Task: estimate the r²SCAN result for tetragonal MoFe<sub>4</sub>(110) [No. 87] (9.0 Å thick) (remark: doubtful).
Answer: net magnetic moment 2.0 μB per atom

Q: What does GGA-PBEsol give for a neutral Cu monovacancy (V<sub>Cu</sub>) in monoclinic CaCuIn<sub>4</sub> [No. 11] (24-atom supercell)?
A: The density of states within about 0.4 eV of the Fermi level is 0.342 states/eV per atom.